Calculated properties

## Al₃Ni₂ [P3̄m1], D513 structure, in shear on (11-20) along [0001], other stresses relaxed
r²SCAN results
remark: the indices depend on the axes' setting, which may be turned 180° about c from the usual one
ε⊥ (normal to the slip plane) at shear strain γ = 1.4%: 0.0 %
ε⊥ (normal to the slip plane) at shear strain γ = 3.5%: 0.1 %
ε⊥ (normal to the slip plane) at shear strain γ = 7%: 0.3 %
ε⊥ (normal to the slip plane) at shear strain γ = 10.5%: 0.7 %
ε⊥ (normal to the slip plane) at shear strain γ = 14%: 1.2 %
ε⊥ (normal to the slip plane) at shear strain γ = 17.5%: 1.8 %

## Ru [Fm3̄m], under a constant hydrostatic tension of 2 GPa, in shear on (111) along [11-2], other stresses relaxed, stress and strain counted from the hydrostatic state
r²SCAN results
ε⊥ (normal to the slip plane) at shear strain γ = 1.4%: 0.0 %
ε⊥ (normal to the slip plane) at shear strain γ = 3.5%: 0.1 %
ε⊥ (normal to the slip plane) at shear strain γ = 7%: 0.2 %